bare TiN(100), tricarbonyl(trimethylenemethane)ruthenium adsorbed on a full inhibitor layer of butylphosphonic acid (bound by BuPO3H2 → PC4H10O3* + ½ H2; 5.6 per nm²), less one molecule per cell,, 1.78 nm² cell
functional: transition-state theory on optB88-vdW//r2SCAN+rVV10
remark: not checked against measurements; with estimated vibrations
decadic logarithm of the molecular desorption rate constant in s⁻¹ at 150 °C: 10.6
decadic logarithm of the molecular desorption rate constant in s⁻¹ at 250 °C: 12.0
decadic logarithm of the molecular desorption rate constant in s⁻¹ at 350 °C: 12.9